rhombohedral Ga₄CdAs₄Te (space group No. 160) by r²SCAN+D3(BJ)-ATM (remark: doubtful: the gap is so narrow that the bands may be crossed or inverted) => computed band gap Eg 0.09 eV
tetragonal In₃Ru (space group No. 136) by DFT-r2SCAN => computed band gap Eg 0.39 eV
tetragonal Bi₂O₂Te (space group No. 139), [001] axis strained uniaxially by +1% by DFT-r2SCAN (remark: doubtful: the gap is so narrow that the bands may be crossed or inverted) => computed band gap Eg 0.04 eV
trigonal Al₂GaSc₃N₆ (space group No. 164), same cell size and shape as Sc₃InAl₂N₆ by DFT-HSE06 => computed band gap Eg 2.21 eV